Relaxed structures from a DFT study of a Si vacancy near the interface of nitrided SiO2 on the polar faces of 4H-SiC

They can include metastable forms and reference structures, such as a clean host or a free molecule. Learned potentials proposed many of the starting structures, and made any amorphous part.

A periodic cell (C166H6N26O124Si243), relaxed in HSE06:
565
Lattice="10.6704 11.089 0 -11.524 11.089 0 -0.4669 -0.38 26.8402" pbc="T T T"
C -3.535 11.789 0.569
C 7.566 11.788 0.558
C 3.293 7.291 0.708
C 0.207 7.944 0.696
C -9.486 13.151 0.729
C 1.606 13.15 0.727
C 2.865 18.382 0.706
C -0.22 19.033 0.696
C -0.963 2.938 0.821
C -4.759 6.518 0.764
C -1.393 14.028 0.822
C -5.184 17.604 0.77
C 1.219 5.059 0.886
N -2.721 8.787 0.914
N 8.378 8.784 0.913
N -5.687 9.566 0.899
N 5.41 9.563 0.893
N -0.551 10.97 0.921
N 10.55 10.969 0.921
N 4.583 12.465 0.947
C 0.79 16.148 0.884
N -1.847 5.824 1.03
N -8.641 10.249 0.967
N 2.453 10.248 0.962
N -6.512 12.465 0.956
N -4.425 14.695 1.002
N 6.673 14.697 0.993
N -7.324 15.372 1.001
N 3.771 15.374 0.995
N -2.274 16.911 1.034
Si -6.068 7.855 1.308
Si 5.031 7.853 1.308
Si 1.995 8.549 1.349
Si -1.049 9.287 1.317
Si -3.991 10.007 1.284
Si 7.107 10.005 1.277
Si -1.792 12.222 1.332
Si 9.307 12.221 1.328
Si -1.474 20.375 1.318
Si 0.771 3.331 1.445
Si 2.95 5.516 1.446
Si -3.049 7.077 1.423
Si -6.953 10.758 1.393
Si 4.143 10.757 1.385
Si -9.941 11.413 1.38
Si 1.153 11.413 1.377
Si -4.838 12.991 1.381
Si 6.259 12.991 1.368
Si -7.758 13.677 1.39
Si 3.337 13.678 1.382
Si 0.341 14.422 1.443
Si 2.522 16.607 1.443
Si -3.475 18.164 1.427
Si 1.569 19.639 1.351
Si -2.319 4.136 1.453
Si -0.159 6.249 1.486
Si -2.746 15.224 1.459
Si -5.677 15.865 1.463
Si 5.419 15.867 1.454
Si -0.585 17.338 1.487
C -6.1 7.775 3.219
C 4.997 7.771 3.217
C 1.995 8.495 3.242
C -0.968 9.238 3.226
C -3.963 10.03 3.208
C 7.132 10.028 3.201
C -1.837 12.222 3.232
C 9.26 12.221 3.229
C 1.569 19.586 3.245
C -1.395 20.327 3.227
C 0.751 3.332 3.309
C -2.263 4.087 3.317
C 2.887 5.562 3.311
C -0.118 6.286 3.334
C -3.116 7.058 3.295
C -6.95 10.733 3.275
C 4.145 10.732 3.265
C -9.94 11.468 3.267
C 1.155 11.469 3.262
C -4.808 12.944 3.268
C 6.288 12.944 3.255
C -7.805 13.679 3.282
C 3.29 13.682 3.272
C 0.323 14.424 3.307
C -2.689 15.176 3.322
C -5.664 15.916 3.326
C 5.433 15.92 3.317
C 2.459 16.656 3.309
C -0.543 17.378 3.335
C -3.543 18.145 3.299
Si 0.303 1.603 3.898
Si 2.458 3.828 3.929
Si -0.546 4.559 3.934
Si -3.537 5.33 3.935
Si 4.587 6.062 3.923
Si 1.594 6.784 3.918
Si -1.405 7.539 3.919
Si -4.394 8.3 3.879
Si 6.701 8.297 3.877
Si -7.384 9.006 3.882
Si 3.712 9.004 3.875
Si 0.725 9.739 3.883
Si -2.254 10.488 3.864
Si 8.841 10.485 3.859
Si -5.241 11.229 3.902
Si 5.853 11.229 3.889
Si -8.232 11.958 3.911
Si 2.863 11.96 3.901
Si -0.123 12.695 3.898
Si -3.111 13.441 3.912
Si 7.983 13.44 3.902
Si -6.091 14.177 3.92
Si 5.005 14.179 3.907
Si 2.03 14.921 3.924
Si -0.973 15.652 3.937
Si -3.963 16.417 3.942
Si 4.159 17.154 3.92
Si 1.167 17.877 3.923
Si -1.832 18.627 3.922
Si 0.298 20.828 3.887
C 0.303 1.604 5.788
C 2.453 3.831 5.811
C -0.545 4.564 5.81
C -3.534 5.328 5.813
C 4.584 6.061 5.808
C 1.591 6.784 5.802
C -1.404 7.538 5.803
C -4.396 8.286 5.786
C 6.695 8.281 5.783
C -7.382 9.005 5.787
C 3.713 9.002 5.777
C 0.732 9.736 5.775
C -2.253 10.482 5.769
C 8.837 10.478 5.763
C -5.239 11.226 5.802
C 5.853 11.226 5.785
C -8.228 11.96 5.803
C 2.868 11.964 5.788
C -0.121 12.699 5.784
C -3.103 13.439 5.803
C 7.988 13.438 5.791
C -6.083 14.179 5.807
C 5.013 14.185 5.79
C 2.024 14.928 5.802
C -0.973 15.662 5.811
C -3.961 16.412 5.821
C 4.157 17.156 5.805
C 1.163 17.883 5.809
C -1.834 18.627 5.806
C 0.303 20.825 5.783
Si 0.74 3.33 6.414
Si -2.262 4.081 6.409
Si 2.88 5.561 6.423
Si -0.124 6.299 6.41
Si -3.112 7.053 6.428
Si -6.097 7.787 6.427
Si 4.994 7.783 6.426
Si 2.01 8.508 6.415
Si -0.971 9.26 6.418
Si -3.956 10 6.425
Si 7.129 9.998 6.412
Si -6.948 10.728 6.426
Si 4.145 10.73 6.409
Si -9.938 11.457 6.406
Si 1.16 11.461 6.398
Si -1.822 12.2 6.411
Si 9.264 12.196 6.398
Si -4.805 12.947 6.435
Si 6.281 12.947 6.418
Si -7.788 13.686 6.422
Si 3.308 13.692 6.406
Si 0.311 14.429 6.411
Si -2.682 15.173 6.423
Si -5.666 15.911 6.434
Si 5.43 15.914 6.424
Si 2.451 16.655 6.423
Si -0.551 17.395 6.422
Si -3.543 18.139 6.429
Si 1.585 19.604 6.43
Si -1.405 20.348 6.419
C -1.408 1.1 8.276
C 0.74 3.329 8.294
C -2.269 4.084 8.28
C -5.244 4.826 8.308
C 2.882 5.558 8.303
C -0.13 6.299 8.286
C -3.106 7.05 8.323
C -6.095 7.785 8.317
C 4.988 7.776 8.319
C -9.086 8.517 8.325
C 2.004 8.5 8.302
C -0.963 9.262 8.311
C -3.949 9.998 8.323
C 7.124 9.993 8.305
C -6.944 10.728 8.323
C 4.142 10.727 8.296
C -9.934 11.451 8.285
C 1.169 11.457 8.27
C -1.813 12.194 8.291
C -4.799 12.949 8.326
C 6.277 12.949 8.306
C -7.78 13.689 8.299
C 3.316 13.7 8.274
C 0.31 14.436 8.283
C -2.685 15.178 8.296
C -5.668 15.908 8.321
C 2.452 16.659 8.3
C -0.556 17.402 8.298
C -3.542 18.135 8.321
C -1.404 20.352 8.311
Si -1.005 2.831 8.863
Si -3.969 3.59 8.932
Si 1.167 5.086 8.886
Si -1.827 5.797 8.928
Si -4.819 6.549 8.944
Si 0.297 8.013 8.934
Si 8.411 8.775 8.944
Si 5.414 9.498 8.947
Si 2.434 10.224 8.927
Si -11.637 10.984 8.938
Si 7.556 11.716 8.934
Si -6.508 12.455 8.95
Si 4.562 12.455 8.932
Si -9.479 13.163 8.888
Si 1.613 13.183 8.863
Si -1.412 13.928 8.887
Si -4.379 14.683 8.949
Si 3.72 15.422 8.942
Si 0.739 16.184 8.903
Si -2.252 16.897 8.943
Si -5.252 17.637 8.95
Si -7.802 7.287 8.957
Si 3.28 7.28 8.959
Si -2.66 8.776 8.956
Si -5.657 9.499 8.959
Si -8.656 10.238 8.959
Si -0.517 10.985 8.954
Si -3.508 11.722 8.96
Si -7.371 15.413 8.951
Si -0.131 19.117 8.955
C -1.016 2.825 10.711
C 1.166 5.088 10.748
C -9.464 13.151 10.747
C 1.631 13.191 10.695
C -1.413 13.925 10.742
C -3.969 3.591 10.824
C -1.827 5.785 10.829
C -4.814 6.55 10.837
C 0.281 7.984 10.839
C 8.406 8.786 10.837
C 5.398 9.486 10.846
C 2.432 10.19 10.802
C -11.63 10.997 10.842
C 7.549 11.721 10.829
C -6.503 12.457 10.845
C 4.541 12.453 10.825
C -4.368 14.69 10.843
C 3.723 15.436 10.842
C 0.738 16.2 10.77
C -2.252 16.897 10.842
C -5.258 17.637 10.844
C -7.807 7.29 10.859
C 3.257 7.267 10.881
C -2.635 8.78 10.864
C -5.646 9.492 10.861
C -8.655 10.237 10.87
C -0.477 10.987 10.864
C -3.482 11.728 10.862
C -7.369 15.414 10.858
C -0.145 19.123 10.858
Si 0.732 3.315 11.136
Si 0.329 14.415 11.192
Si -1.4 1.137 11.436
Si -2.243 4.047 11.427
Si -3.099 7.042 11.421
Si 6.245 12.955 11.43
Si 3.257 13.71 11.446
Si -3.541 18.142 11.438
Si -5.238 4.824 11.469
Si 2.844 5.527 11.479
Si -0.124 6.247 11.47
Si -6.098 7.762 11.494
Si 4.968 7.755 11.486
Si -9.108 8.508 11.485
Si 1.949 8.501 11.47
Si -0.907 9.275 11.485
Si -3.928 10.007 11.473
Si 7.096 10.001 11.452
Si -6.931 10.729 11.466
Si 4.099 10.721 11.454
Si -9.925 11.483 11.501
Si 1.274 11.508 11.513
Si -1.736 12.229 11.488
Si -4.785 12.962 11.454
Si -7.803 13.684 11.461
Si -2.637 15.155 11.455
Si -5.65 15.911 11.48
Si 2.424 16.652 11.482
Si -0.547 17.384 11.489
Si -1.414 20.378 11.477
C 0.728 3.297 12.86
C 0.339 14.413 12.926
C -1.398 1.163 13.338
C -2.219 4.023 13.345
C -3.105 7.038 13.283
C 7.037 10.018 13.334
C 3.977 10.731 13.343
C -4.782 12.971 13.323
C 6.201 12.961 13.294
C 3.202 13.742 13.338
C -3.554 18.159 13.302
C -5.215 4.823 13.383
C 2.82 5.474 13.414
C -0.149 6.187 13.439
C -6.11 7.74 13.416
C 4.895 7.728 13.4
C -9.131 8.51 13.369
C 1.783 8.488 13.42
C -3.888 10.002 13.363
C -6.918 10.713 13.356
C -1.656 12.244 13.398
C -7.817 13.693 13.371
C -2.595 15.145 13.377
C -5.616 15.922 13.394
C 2.408 16.658 13.409
C -0.567 17.384 13.423
C -1.441 20.423 13.387
C -0.777 9.24 13.453
C -9.922 11.505 13.488
Si 0.346 1.812 13.886
Si -2.743 2.336 13.91
Si 2.205 3.7 13.876
Si -0.398 4.326 13.882
Si -3.46 5.301 13.905
Si -1.435 7.495 13.938
Si -7.407 8.992 13.93
Si 3.599 9.011 13.914
Si 8.741 10.556 13.946
Si -5.21 11.247 13.949
Si 5.703 11.251 13.929
Si 2.552 12.056 13.917
Si -3.032 13.433 13.945
Si 1.802 14.927 13.887
Si -0.771 15.521 13.906
Si -3.856 16.423 13.927
Si -1.868 18.692 13.949
Si -6.543 5.983 14.049
Si 4.542 5.953 14.048
Si -4.376 8.267 13.97
Si 6.645 8.272 13.959
Si -2.167 10.552 14.002
Si -8.166 11.97 14.002
Si -6.071 14.21 13.99
Si 4.931 14.201 13.972
Si 1.536 6.628 14.081
C 0.582 9.105 14.116
Si -10.393 9.755 14.06
Si 1.128 17.854 14.075
Si 0.143 13.004 14.156
C 0.722 3.275 15.174
C 0.351 14.663 15.241
H -4.367 8.24 15.449
H 6.654 8.258 15.439
O -3.179 5.419 15.523
O 3.486 8.886 15.54
N 0.666 9.196 15.476
O 3.072 12.057 15.549
O 7.875 13.276 15.547
O -3.587 16.569 15.542
N -1.664 7.735 15.637
O -7.62 8.947 15.551
O -2.502 10.714 15.624
O 8.449 10.745 15.571
O -7.855 12.054 15.624
O -3.088 13.262 15.584
O 4.532 5.66 15.688
N -5.188 11.496 15.691
N 5.756 11.501 15.667
N 4.854 14.182 15.732
O 4.118 16.776 15.688
N -2.036 18.894 15.663
N -6.126 14.189 15.751
N 0.297 20.541 15.805
N 1.629 6.71 15.857
N 1.182 17.912 15.857
Si 2.134 8.347 16.207
Si -3.57 11.835 16.203
Si 7.378 11.846 16.165
Si 4.47 12.538 16.233
H 0.705 3.244 16.262
Si -8.983 8.459 16.284
Si -6.439 12.549 16.286
H 0.368 14.716 16.327
Si -2.161 6.281 16.423
Si -2.568 17.452 16.435
Si -0.686 8.745 16.608
O -0.781 5.419 16.69
Si -6.507 15.577 16.727
Si 4.548 15.577 16.72
O -1.213 16.58 16.739
Si -1.055 19.889 16.685
Si 0.566 6.224 17.165
Si 0.158 17.373 17.172
O -0.007 7.681 17.625
O -4.993 5.156 17.697
O -2.907 6.759 17.741
O 2.407 8.583 17.741
O -1.108 9.804 17.732
O 7.388 11.968 17.743
O -5.411 16.273 17.708
O -3.353 17.921 17.74
O -0.405 18.807 17.717
O -8.533 8.471 17.815
O -3.606 11.947 17.781
O -7.594 15.007 17.832
O 3.468 15.041 17.848
O -1.758 20.818 17.806
O -6.605 12.6 17.9
O 4.322 12.579 17.857
Si -4.255 6.328 18.519
Si -4.67 17.448 18.527
O 1.118 5.676 18.601
O 0.715 16.769 18.597
O -5.165 7.655 18.698
O 5.908 7.66 18.723
Si -7.513 13.663 18.748
Si 3.505 13.681 18.741
O 0.289 0.674 18.813
O -0.263 11.859 18.941
O -8.997 13.075 18.966
O 1.997 13.16 18.999
Si -1.08 10.481 19.208
Si 10.002 10.506 19.196
Si 7.158 11.478 19.248
Si 2.37 8.938 19.304
O -5.143 10.328 19.29
O 6.008 10.333 19.312
Si -3.918 11.394 19.255
Si -8.657 8.86 19.36
O -9.028 10.431 19.416
O 1.971 10.5 19.366
Si -9.807 11.841 19.576
Si 1.214 11.918 19.616
Si -5.599 8.822 19.736
Si 5.468 8.852 19.726
O -2.594 10.59 19.667
O 8.559 10.884 19.739
O -3.678 5.798 19.924
O 3.865 8.826 19.874
O -4.085 16.893 19.92
Si 0.648 6.403 20.019
O 1.364 7.879 20.022
O -7.183 8.738 19.996
Si 0.237 17.471 20.019
O -0.983 6.211 20.107
O 6.944 12.817 20.119
O -1.396 17.291 20.114
O 0.967 18.938 20.083
O -4.03 12.718 20.165
O 4.168 13.832 20.201
O -6.883 13.861 20.214
O -0.832 20.942 20.55
O -0.383 9.853 20.568
Si -2.315 5.501 20.742
Si -2.724 16.574 20.735
O -2.195 3.874 20.841
O -2.594 14.945 20.815
O -4.89 8.476 21.136
O 6.072 8.48 21.166
O -10.137 11.988 21.169
O 0.968 11.996 21.225
Si -3.215 2.699 21.317
Si -3.575 13.756 21.329
O 1.18 5.723 21.388
O 0.748 16.763 21.39
Si -6.379 13.685 21.736
Si 4.677 13.686 21.724
Si -10.915 10.707 21.823
Si 0.204 10.695 21.852
O -4.951 14.438 21.861
O 6.087 14.475 21.866
O 7.6 10.387 22.124
O -2.534 6.1 22.215
O -3.484 10.431 22.153
O -6.075 12.152 22.173
O 5.011 12.161 22.181
O -2.961 17.144 22.219
O -2.501 1.82 22.476
Si -4.478 9.213 22.494
Si 6.579 9.202 22.501
O -2.847 12.925 22.517
O 3.542 14.2 22.736
O -0.601 0.068 22.768
O -9.86 9.945 22.791
O 1.268 9.924 22.8
O -1.003 11.115 22.81
O -7.505 14.211 22.751
Si 1.296 5.791 22.996
Si -2.556 11.414 23.025
Si 8.507 11.406 22.979
Si 0.855 16.869 22.994
O -5.753 9.813 23.274
O 5.352 9.835 23.327
O 7.335 8.12 23.38
O -3.734 8.154 23.412
O 1.856 4.369 23.481
Si -3.362 6.6 23.487
O 2.339 6.925 23.464
O 1.403 15.456 23.519
Si -3.794 17.664 23.478
O 1.903 18.003 23.456
Si -6.235 11.321 23.553
Si 4.861 11.346 23.571
O -4.698 5.711 23.684
O -5.126 16.769 23.691
O -0.087 6.103 23.756
O -0.526 17.199 23.753
O -7.797 11.296 23.869
O 3.298 11.312 23.887
Si 3.193 3.664 24.018
Si 2.752 14.751 24.022
Si -9.073 10.365 24.15
Si 2.037 10.365 24.166
O 8.144 11.09 24.541
O -2.924 11.092 24.581
O -6.522 7.319 24.676
O 4.588 7.316 24.682
O 4.186 4.688 24.777
Si -5.812 5.868 24.831
Si 5.29 5.861 24.841
O -2.451 6.537 24.799
Si -8.117 7.525 24.793
Si 2.995 7.529 24.802
O -5.39 11.956 24.801
O 5.699 11.998 24.813
O 3.767 15.772 24.758
O -2.885 17.632 24.794
O -8.556 9.055 24.914
O 2.565 9.06 24.931
Si -0.97 6.047 25.112
O -10.008 11.236 25.13
O 1.082 11.232 25.13
O -8.881 13.639 25.053
O 2.213 13.636 25.064
Si -1.405 17.138 25.109
O -0.041 2.174 25.232
O -0.479 13.26 25.232
O -2.805 2.353 25.362
O -3.249 13.444 25.372
O -1.122 4.471 25.49
Si -3.929 11.95 25.536
Si 7.171 11.956 25.522
O -1.56 15.561 25.488
Si 1.436 1.664 25.691
Si 1 12.751 25.691
Si -1.354 2.911 25.846
Si -1.791 14.001 25.846
O 2.55 6.721 26.143
O -0.297 7.139 26.142
O 2.119 17.811 26.141
O -0.73 18.227 26.143
O -5.004 5.879 26.222
O -5.424 16.959 26.229
H 0.791 4.684 26.637
H 0.361 15.776 26.635
